| compound | case | theory | remark | elastic constant C44 [GPa] | elastic constant C55 [GPa] | elastic constant C66 [GPa] |
|---|---|---|---|---|---|---|
| polar orthorhombic ZrO2 (space group 29) with cation-site Nd at 6.25% and compensating O vacancies on 1.56% of the O sublattice | (001) film, -2% biaxial strain, Zr30Nd2O63 SQS cell, single domain, axis 1 = long axis, axis 3 ∥ P (fluorite reference) | DFT (LDA) | not checked against measurements | 82 | 86 | 125 |